formula	space group	theory	lowest ω_opt(Γ) (< 0 if imaginary) [cm^-1]
Co2ZrPt2	I4/mmm	MACE-MPA-0 (machine-learned potential)	78.09